DFT results

Calculations on double perovskite Ca₂NbO₆Sc with MPB, on r²SCAN with the gap of HSE06 yield a minimum wavelength for anomalous GVD in a waveguide of 626 nm.

Calculations on Pb₃SnTe₄(011̄8) [R3̄m] with r²SCAN+rVV10 yield a γ_surf of 0.3 J/m².

With r2SCAN meta-GGA, we obtain for AuF₅Zn [P1̄] an enthalpy of formation of -1.8 eV per atom.

With r²SCAN+rVV10, we obtain for Ba2InTaO6 [Fm-3m] a shear modulus μ of 92 GPa and a Young's modulus of elasticity of 233 GPa.

Calculations on InNZr₂ MAX phase with anisotropic Eliashberg theory in r²SCAN yield a superconducting transition temperature from anisotropic Eliashberg theory in r2SCAN, including any correction for spin-orbit coupling of 0.5 K.

With r²SCAN+U, we obtain for LaCoTeO6 [P-31c] a B0 of 155 GPa.

Calculations on iridium ditelluride [P3̄m1] with r²SCAN+D4 yield an ωp (maximum over directions) of 5.44 eV, a bulk resistivity times mean free path, ρ0λ of 13.5 10⁻¹⁶ Ω m², a best-axis ρλ product of 11.4 10⁻¹⁶ Ω m² and a resistivity–mean free path product along the least favorable axis of 21.1 10⁻¹⁶ Ω m².

Calculations on Cu3TaTe2S2 [Cmm2] with HSE06 hybrid DFT yield a total magnetic moment per atom of 0.0 μB/atom.

Calculations on Br₃La₄P₂ [P3̄m1] with vdW-DF-cx yield a total magnetic moment per atom of 0.0 μB/atom.

With HSE06 hybrid DFT, we obtain for Ca₃Mo₂O₉ [C2/c] a calculated band-gap energy of 4.0 eV.

Calculations on LaOSe [Cmce] with r²SCAN+rVV10 yield a shear modulus μ of 43 GPa and a Young's modulus of elasticity of 112 GPa.

With r2SCAN meta-GGA, we obtain for nonacobalt octasulfide [Fm3̄m] an enthalpy of formation of -0.4 eV per atom. Measurements on it find a formation enthalpy of -192 kcal/mol, or -0.49 eV/atom (298 K).

With HSE06 hybrid DFT, we obtain for CdCu₂S₂SnTe₂ [C2] a calculated smallest valence-to-conduction band separation at the same k-point of 0.97 eV, a density of 5.48 g/cc and an energy above the convex hull of competing phases of 26 meV atom⁻¹.

With r2SCAN meta-GGA, we obtain for MgRuF6 [R-3] (remark: the magnetic order is undecided) a total magnetic moment per atom of 0.0 μB/atom.

Calculations on Ga₂InN₃ [Cmc2₁] with r²SCAN+rVV10 yield a volume per atom of 13 A^3/atom.

With Boltzmann equation in r²SCAN+rVV10, we obtain for Br₂PRh [P3m1] a r2SCAN BTE coherent share of κ_lat at 300 K of 0.00 %, a max/min LTC anisotropy at 300 K (DFT-r2SCAN + BTE) of 10.29, a vdW-corrected r2SCAN phonon thermal conductivity κph in the direction of poorest heat conduction at 300 K of 1.64 W/m-K, a r2SCAN+vdW average phonon linewidth-to-frequency ratio at 300 K of 0.6 % and an average lattice thermal conductivity at 300 K from the Boltzmann transport equation with r2SCAN of 11.77 W/m-K.